Compound, Space group, Theory, Volume [Å³/atom]
rhombohedral ordered Si0.5Ge0.5, R-3m, r2SCAN meta-GGA, 21.4